Simulation summary

| Formula | Space group | Method | Epl of the lowest plasmon mode (best-conducting or average polarization) [eV] |
|---|---|---|---|
| Cu2Au2Sn5 | R3m | r²SCAN+rVV10, for the best-conducting or the mean polarisation | 13.82 |